Simulation summary

second transition state in the aqueous cleavage of the Si-N bond of SiF$_3$-NHSiH$_3$ (a silicon nitride cluster model) by F⁻, 6 further explicit waters, etchant at 1 mol/L, associative path; at this point: Si-O forms; B3LYP-D4/C-PCM; Si-N bond distance (bond to the leaving group) 1.745 Å; unsigned wavenumber of the imaginary mode 73 cm⁻¹; r(Si–O, forming) 2.518 Å; angle between the incoming and leaving groups at the reaction center 82 degrees
first transition state in the aqueous cleavage of the Si-N bond of Si(CH2SiH3)(OH)2-NHSiH3 (a cluster model of SiCN) by HF with HCl, 3 further explicit waters, etchant at 1 mol/L, its parts already together, associative path; at this point: Si-F forms; B3LYP-D4/C-PCM; Si-N bond distance (bond to the leaving group) 1.885 Å; unsigned wavenumber of the imaginary mode 180 cm⁻¹; r(Si–F, forming) 2.409 Å; angle between the incoming and leaving groups at the reaction center 170 degrees
second transition state in the aqueous cleavage of the Si-N bond of Si(NH2)(OH)2-NH2 (a cluster model of silicon nitride) by F⁻ with NH4⁺, 3 further explicit waters, etchant at 1 mol/L, its parts already together, associative path; at this point: H transfer; B3LYP-D4/C-PCM; Si-N bond distance (bond to the leaving group) 1.810 Å; unsigned wavenumber of the imaginary mode 1089 cm⁻¹
the third transition state in the aqueous cleavage of the Si-N bond of Si(NH2)2(OH)-NH2 (a cluster model of silicon nitride) by acid hydrolysis with H3O⁺, 3 further explicit waters, etchant at 1 mol/L, associative path; at this point: 2 H transfers; B3LYP-D4/C-PCM; Si-N bond distance (bond to the leaving group) 2.032 Å; unsigned wavenumber of the imaginary mode 765 cm⁻¹
first intermediate in the aqueous cleavage of the Si-N bond of SiCl(OH)2-NHSiH3 (a cluster model of nitride with leftover Cl) by water (helped by NH3), 3 further explicit waters, etchant at 1 mol/L, associative path; at this point: adduct; B3LYP-D4/C-PCM; Si-N bond distance (bond to the leaving group) 1.717 Å
second transition state in the aqueous cleavage of the Si-N bond of Si(CH3)(OH)2-NHSiH3 (a cluster model of SiCN) by HF with HCl, 3 further explicit waters, etchant at 1 mol/L, its parts already together, associative path; at this point: Si-N breaks; B3LYP-D4/C-PCM; Si-N bond distance (bond to the leaving group) 2.494 Å; unsigned wavenumber of the imaginary mode 106 cm⁻¹
the gas-phase ligand exchange SiH(N(CH3)2)3 + Al(CH3)3 → SiH(CH3)(N(CH3)2)2 + Al(N(CH3)2)(CH3)2; ωB97X-D3(BJ); Si–N interatomic distance for the bond that reacts in the first reactant 1.72 Å; Mayer bond order of the reacting Si-N bond in the first reactant 1.14; q$_{Hirshfeld}$(Si) in the first reactant 0.41 e; bond distance d(Al–C) (reactant 2, reacting bond) 1.96 Å; Mayer bond order (MBO) of the reactive Al–C bond in the second reactant 1.05; aluminum partial charge in reactant 2 (Hirshfeld scheme) 0.59 e
second intermediate in the aqueous cleavage of the Si-N bond of SiCl(OH)2-NHSiH3 (a cluster model of nitride with leftover Cl) by H2F3⁻, 3 further explicit waters, etchant at 1 mol/L, associative path; at this point: adduct; B3LYP-D4/C-PCM; Si-N bond distance (bond to the leaving group) 1.932 Å; silicon–fluorine distance in the new bond 1.635 Å; angle between the newly bound group and the leaving group at the reaction center 88 degrees
the first transition state in the aqueous cleavage of the Si-N bond of Si(SiH3)2(NH2)-NHSiH3 (a cluster model of silicon-rich nitride) by F⁻, 3 further explicit waters, etchant at 1 mol/L, associative path; at this point: Si-F forms; B3LYP-D4/C-PCM; Si-N bond distance (bond to the leaving group) 1.742 Å; unsigned wavenumber of the imaginary mode 77 cm⁻¹; r(Si–F, forming) 2.132 Å; angle between the incoming and leaving groups at the reaction center 81 degrees
TS1 for aqueous acid hydrolysis of the Si-N bond in the silicon nitride cluster Si(NH$_2$)$_3$-NH$_2$ with H$_3$O⁺, 6 further explicit waters, etchant at 1 mol/L, associative path; at this point: Si-O forms; B3LYP-D4/C-PCM; Si-N bond distance (bond to the leaving group) 1.846 Å; unsigned wavenumber of the imaginary mode 40 cm⁻¹; r(Si–O, forming) 2.579 Å; angle between the incoming and leaving groups at the reaction center 178 degrees
fourth intermediate in the aqueous cleavage of the Si-N bond of Si(NH2)2(OH)-NHSiH3 (a cluster model of silicon nitride) by water, 6 further explicit waters, in pure water, associative path; at this point: adduct; B3LYP-D4/C-PCM; Si-N bond distance (bond to the leaving group) 1.966 Å
third intermediate in the aqueous cleavage of the Si-N bond of SiF2-NH in the ring SiF2NH(SiH2NH) (a cluster model of silicon nitride) by F⁻, 3 further explicit waters, etchant at 1 mol/L, associative path; at this point: adduct; B3LYP-D4/C-PCM; Si-N bond distance (bond to the leaving group) 1.996 Å